1. Tl2ReCl2Br4 (C2/m, monoclinic), (110) surface, 17.2 Å film: HISS (remark: not the ground state) magnetic moment 0.33 μB per atom
2. VO2 (I4/m, tetragonal), (100) surface, 10.0 Å film: SOGGA magnetic moment 0.33 μB per atom